DFT results

H_i defect in amorphous In-Ga oxide, cation ratio In:Ga = 2:1, model 6 (180 atoms/cell) by r2SCAN + transition-state theory (remark: a learned potential made the glass; not checked against measurements) → D_H/D_D at 100 °C 2.8, D_H/D_D at 200 °C 2.2, D_H/D_D at 300 °C 1.9
interstitial H in a non-crystalline In-Ga-Mg mixed oxide (In:Ga:Mg = 1:1:1 by moles of metal), model 5 (154 atoms/cell) by r2SCAN + transition-state theory (remark: a learned potential made the glass; not checked against measurements) → D_H/D_D at 100 °C 1.5, D_H/D_D at 200 °C 1.4, D_H/D_D at 300 °C 1.3, D_H/D_D at 400 °C 1.3